compound  space group  case  functional  remark  result
TaFeGa5  P4/mmm  -  PET-OMat-S (machine-learned potential)  -  lowest Γ-point phonon frequency excluding acoustic modes (imaginary reported as negative) 81.74 1/cm
Pt2Cu2Ga  R-3m  -  DFT (PBEsol)  without LO-TO splitting  highest phonon wavenumber at q = 0 (without LO–TO splitting) 245 1/cm
Ag2LiSbS4  I-42m  -  HSE06 hybrid DFT  -  volume per atom 23.8 Å3/atom
Co2Al  P6_3/mmc  -  vdW-DF-cx  -  average DOS within approximately ±0.2 eV of the Fermi level 1.745 states/eV per atom; spin polarization near the Fermi level -61.64 %; maximum site-projected spin moment 1.188 μB
ordered Zr0.5Ti0.5N  C2/m  -1.5% uniaxial strain along [100]  PET-OMat-S (machine-learned potential)  -  volume per atom 10.9 Å3/atom
MgCdRh8Zn4Ge2  I4/mmm  -  r2SCAN meta-GGA  -  B0 185 GPa
Ru2CoPt4Ag  P4/mmm  -  PET-OMat-S (machine-learned potential)  without LO-TO splitting  highest phonon wavenumber at q = 0 (without LO–TO splitting) 212 1/cm
MgScInSiO6  R3  -  BEEF-vdW  -  ΔEf -2.62 eV per atom
Ba2SrMoO6  Fm-3m  -  r2SCAN meta-GGA  -  ΔEf -2.89 eV per atom
Be2CuScTe4  I-42m  -  r2SCAN meta-GGA  -  Debye temperature (elastic) 220.6 K
HfTiAl  P6_3/mmc  -  MACE-MPA-0 (machine-learned potential)  -  B0 133 GPa
Li3BiO4  I4/mmm  -  SevenNet-0 (machine-learned potential)  -  Voigt–Reuss–Hill shear modulus 62.76 GPa; Young's modulus (Voigt–Reuss–Hill average) 148.8 GPa; single-crystal elastic constant C11 206.0 GPa; single-crystal elastic constant C12 40.00 GPa; single-crystal elastic constant C13 35.19 GPa; single-crystal elastic constant C33 108.5 GPa
BaLuCuS2Te  Cmcm  -  HSE06 hybrid DFT  -  theoretical energy band gap 1.34 eV
Eu2Au4AgSn3  P-4m2  -  PBEsol+SOC  -  average DOS within approximately ±0.2 eV of the Fermi level 1.106 states/eV per atom; maximum site-projected spin moment 6.514 μB; maximum absolute local orbital moment 0.364 μB
CsTlCu2Br4  I222  on the lattice of CsTlCu2Cl4  DFT (PBEsol)  -  hole effective mass (harmonic mean over directions) 2.083 m0
CrHfF6  I4/mmm  no spin  SCAN+rVV10  doubtful: it includes the strain energy of another functional's geometry  total energy with respect to the ferromagnetically initialized calculation 2719 meV per Cr atom